First-principles data

4Hb-TaSe2 (P63/mmc), sheet, 2 layers by r2SCAN+D3(BJ) (remark: doubtful) → work function 5.55 eV
C15 yttrium dialuminide, Sn_Al center, on 1 of 16 sublattice sites by revTPSS (remark: doubtful: it includes the strain energy of another functional's geometry) → energy of substitution -0.19 eV
Cd6SSe5 (R3), neutral S-on-Se antisite (site 2 of 3), 24-atom cell, from the pure elements by PBEsol → defect formation enthalpy ΔH_f -0.11 eV
monoclinic tungsten molybdenum nitride W₂MoN₃ (010) surface (No. 8), 4.3 Å slab by PBE → density of states within about 0.2 eV of the Fermi energy 0.669 states/eV per atom